With DD-r²SCAN, we obtain for a substitutional Hf impurity at the Al site adjacent to a substitutional S impurity at the N site in w-aluminum nitride (most favourable atomic arrangement for each defect charge) (remark: not checked against measurements) a min eig(Pij), elastic dipole tensor, q = +1, EF − E_VBM = 0 (positive for expansion) of 26.1 eV, a P2 (principal elastic dipole components ordered P1 ≤ P2 ≤ P3, positive = expansive), q = +1, EF = E_VBM of 29.0 eV and a largest elastic dipole eigenvalue at charge +1, Fermi energy at the valence-band maximum (positive if the lattice expands) of 29.8 eV.
With HSE, we obtain for a substitutional Ga impurity at the Si site adjacent to an O interstitial defect in 4H-silicon carbide [P6_3mc] (most favourable atomic arrangement for each defect charge) (remark: the pair may not be bound; not checked against measurements) a min eig(Pij), elastic dipole tensor, q = -1, EF − E_VBM = 0 (positive for expansion) of 12.5 eV, a P2 (principal elastic dipole components ordered P1 ≤ P2 ≤ P3, positive = expansive), q = -1, EF = E_VBM of 13.3 eV and a largest elastic dipole eigenvalue at charge -1, Fermi energy at the valence-band maximum (positive if the lattice expands) of 37.7 eV.
With r²SCAN, we obtain for Y on Al's site next to a vacancy of O in alpha-Al2O3 [R-3c] (in its lowest form at each charge) (remark: the supercell may bias an open shell's anisotropy; not checked against measurements) a min eig(Pij), elastic dipole tensor, q = +1, EF − E_VBM = 0 (positive for expansion) of 12.2 eV, a P2 (principal elastic dipole components ordered P1 ≤ P2 ≤ P3, positive = expansive), q = +1, EF = E_VBM of 15.7 eV and a largest elastic dipole eigenvalue at charge +1, Fermi energy at the valence-band maximum (positive if the lattice expands) of 18.2 eV.
With HSE, we obtain for Al on Hf's site next to Sn on Hf's site in monoclinic HfO2 [P21/c] (in its lowest form at each charge) (remark: not checked against measurements) a min eig(Pij), elastic dipole tensor, q = -1, EF − E_VBM = 0 (positive for expansion) of -15.4 eV, a P2 (principal elastic dipole components ordered P1 ≤ P2 ≤ P3, positive = expansive), q = -1, EF = E_VBM of -6.7 eV and a largest elastic dipole eigenvalue at charge -1, Fermi energy at the valence-band maximum (positive if the lattice expands) of 1.7 eV.